Calculated properties

r²SCAN gives the (10-10) Sc6WSb2 surface [No. 189] (19.6 Å thin film) a work function Φ of 3.1 eV.
r2SCAN+SOC predicts that the (101) Hf8Sn surface [No. 139] (7.8 Å thin film) has a work function Φ of 3.5 eV.
rMS-RPBEl predicts that the (11-20) BaPd2Ge surface [No. 166] (6.5 Å thin film) has a work function Φ of 2.9 eV.
HISS predicts that a film, in (010) orientation, of CaAgGe2 (ca. 8 Å thick, in the ordered crystal's own setting, outermost Ag sites occupied by Cd) (remark: doubtful: the k-mesh, or the interpolation on it, may be too coarse) has a work function Φ of 4.0 eV.
LDA+SOC predicts that a film, in (111) orientation, of YbIn3 (thickness ≈ 8 Å, Sn substituted for the outermost In) (remark: doubtful) has a work function Φ of 4.2 eV.
r²SCAN predicts that the (11-20) Mg2RuSn surface [No. 194] (9.1 Å thin film) has a work function Φ of 4.2 eV.
r²SCAN predicts that the (110) Y5Te surface [No. 123] (5.4 Å thin film) has a work function Φ of 3.1 eV.
GGA-PBEsol predicts that an As dopant on a Se site (site 2 of 3) in a sheet of Mo2Se3Te (1 out of 18) (remark: doubtful) has a work function Φ of 5.4 eV.